Rb2YInCl6 (space group P21/c, no. 14) | r2SCAN+rVV10 | electron density of states mass: 1.1 m_e | effective density of conduction states at 300 K: 3e+19 per cm³ | distance to the next conduction band: 0.00 eV | hole mass: 1.6 m_e | hole density of states mass: 2.8 m_e | effective density of valence states at 300 K: 1.2e+20 per cm³
Bi2TeS2 (space group R-3m, no. 166) | r2SCAN+rVV10 | electron density of states mass: 0.83 m_e | effective density of conduction states at 300 K: 1.9e+19 per cm³ | distance to the next conduction band: 0.57 eV | hole mass: 1.1 m_e | hole density of states mass: 3.1 m_e | effective density of valence states at 300 K: 1.4e+20 per cm³
Ag3FeV2O8 (space group C2/c, no. 15) | r2SCAN+U | electron density of states mass: 5.5 m_e | effective density of conduction states at 300 K: 3.2e+20 per cm³ | distance to the next conduction band of its spin: 0.01 eV | hole mass: 4.5 m_e | hole density of states mass: 7.2 m_e | effective density of valence states at 300 K: 4.9e+20 per cm³
ordered Ge0.5Si0.5As0.5P0.5 (space group P3m1, no. 156) | r2SCAN+rVV10 | electron density of states mass: 1.2 m_e | effective density of conduction states at 300 K: 3.2e+19 per cm³ | distance to the next conduction band: 0.20 eV | hole mass: 0.33 m_e | hole density of states mass: 0.57 m_e | effective density of valence states at 300 K: 1.1e+19 per cm³
CoHf6Br15 (space group Im-3m, no. 229) | r2SCAN+rVV10 | electron density of states mass: 2.9 m_e | effective density of conduction states at 300 K: 1.2e+20 per cm³ | distance to the next conduction band: 0.00 eV | hole mass: 0.98 m_e | hole density of states mass: 1.9 m_e | effective density of valence states at 300 K: 6.5e+19 per cm³
K2SrCdSb2 (space group Pmc21, no. 26) | r2SCAN+rVV10 | electron density of states mass: 0.15 m_e | effective density of conduction states at 300 K: 1.4e+18 per cm³ | distance to the next conduction band: 0.83 eV | hole mass: 0.62 m_e | hole density of states mass: 1.0 m_e | effective density of valence states at 300 K: 2.7e+19 per cm³
TlHg2UI6 (space group R-3, no. 148) | r2SCAN+U | electron density of states mass: 3.5 m_e | effective density of conduction states at 300 K: 1.7e+20 per cm³ | distance to the next conduction band of its spin: 0.01 eV | hole mass: 4.7 m_e | hole density of states mass: 5.4 m_e | effective density of valence states at 300 K: 3.1e+20 per cm³
CaGa4O7 (space group C2/c, no. 15) | r²SCAN | electron density of states mass: 0.37 m_e | effective density of conduction states at 300 K: 5.7e+18 per cm³ | distance to the next conduction band: 2.73 eV | hole mass: 2.9 m_e | hole density of states mass: 6.2 m_e | effective density of valence states at 300 K: 3.9e+20 per cm³
ordered Cd0.5Zn0.5O (space group Pna21, no. 33) | r²SCAN | electron density of states mass: 0.12 m_e | effective density of conduction states at 300 K: 9.9e+17 per cm³ | distance to the next conduction band: 3.97 eV | hole mass: 1.8 m_e | hole density of states mass: 2.6 m_e | effective density of valence states at 300 K: 1.1e+20 per cm³
Cs3Hg2CdCl9 (space group P-3m1) | r2SCAN+rVV10 | electron density of states mass: 0.20 m_e | effective density of conduction states at 300 K: 2.2e+18 per cm³ | distance to the next conduction band: 3.23 eV | hole mass: 0.64 m_e | hole density of states mass: 4.0 m_e | effective density of valence states at 300 K: 2e+20 per cm³
Rb2PtI4Br2 (space group I4/mmm, no. 139) | r2SCAN+rVV10 | electron density of states mass: 0.68 m_e | effective density of conduction states at 300 K: 1.4e+19 per cm³ | distance to the next conduction band: 1.16 eV | hole mass: 0.79 m_e | hole density of states mass: 1.6 m_e | effective density of valence states at 300 K: 5.1e+19 per cm³
BaSrCu4V4O16 (space group I-42d) | r²SCAN | electron density of states mass: 17 m_e | effective density of conduction states at 300 K: 1.8e+21 per cm³ | distance to the next conduction band of its spin: 0.00 eV | hole mass: 16 m_e | hole density of states mass: 12 m_e | effective density of valence states at 300 K: 1.1e+21 per cm³
Ca3Cd2O5 (space group C2/m, no. 12) | r²SCAN | electron density of states mass: 0.34 m_e | effective density of conduction states at 300 K: 5e+18 per cm³ | distance to the next conduction band: 1.89 eV | hole mass: 1.9 m_e | hole density of states mass: 7.4 m_e | effective density of valence states at 300 K: 5e+20 per cm³
RaCuCmS3 (space group Cmcm, no. 63) | r2SCAN+rVV10 | electron density of states mass: 0.62 m_e | effective density of conduction states at 300 K: 1.2e+19 per cm³ | distance to the next conduction band of its spin: 0.51 eV | hole mass: 1.3 m_e | hole density of states mass: 1.4 m_e | effective density of valence states at 300 K: 4.3e+19 per cm³
GaIBr (space group P1, no. 1) | r2SCAN+rVV10 | electron density of states mass: 0.68 m_e | effective density of conduction states at 300 K: 1.4e+19 per cm³ | distance to the next conduction band: 1.04 eV | hole mass: 1.2 m_e | hole density of states mass: 3.8 m_e | effective density of valence states at 300 K: 1.9e+20 per cm³
zinc(II) sulfide (ZnS) (space group P3m1, no. 156) | r²SCAN | electron density of states mass: 0.20 m_e | effective density of conduction states at 300 K: 2.3e+18 per cm³ | distance to the next conduction band: 0.00 eV | hole mass: 1.2 m_e | hole density of states mass: 1.9 m_e | effective density of valence states at 300 K: 6.6e+19 per cm³ [measured: ZnS (phase not stated): hole mass = 0.59 m_e]